Simulation summary

The (001) facet of Pb3SeTe2 in Immm (d_slab = 13.4 Å) was studied in DFT (PBE), where its E_vac − E_VBM equals 4.48 eV.

Within HSE06@PBE, the (111) facet of antifluorite Mg2Si (d_slab = 11.0 Å) is found to have an E_vac − E_VBM of 3.56 eV.

The (010) facet of Ge2N2O in Cmc21 (d_slab = 5.8 Å) was studied in DFT (PBE), where its E_vac − E_VBM equals 6.41 eV.

The (110) facet of zinc blende SnC (H-terminated 8.9 Å slab) was studied in DFT-LDA, where its E_vac − E_VBM equals 4.67 eV.

The (010) facet of Bi3SbSe2Te4 in Cm (d_slab = 8.6 Å) was studied in DFT-LDA, where its E_vac − E_VBM equals 4.70 eV.

Within WC, the (110) facet of chalcopyrite CuGaSe2 in I-42d (d_slab = 11.9 Å) is found to have an E_vac − E_VBM of 5.15 eV.

The (11-20) facet of BaSb2O6 in P-31m (d_slab = 10.8 Å) was studied in DFT (PBE), where its E_vac − E_VBM equals 6.98 eV.

Within HSEsol, the (11-20) facet of SnSi3C4 in R3m (d_slab = 6.4 Å) is found to have an E_vac − E_VBM of 5.78 eV.

The (11-20) facet of greenockite (CdS) (d_slab = 10.3 Å) was studied in DFT (PBE), where its E_vac − E_VBM equals 6.05 eV. When CdS (P63mc) is measured, the ionisation energy is 7.21 eV.

The (100) surface of AgP2 in P21/c (11.3 Å film) was studied in DFT (PBEsol), where its E_vac − E_VBM equals 4.05 eV.

The (11-20) facet of KLiNb2Se4 in P-3m1 (d_slab = 7.0 Å) was studied in DFT (PBE), where its E_vac − E_VBM equals 3.13 eV.

Within DFT-LDA, a neutral O vacancy (site 3 of 4) in a sheet of W4S3O5 (supercell of 36 atoms) (remark: doubtful) is found to have an E_vac − E_VBM of 5.40 eV.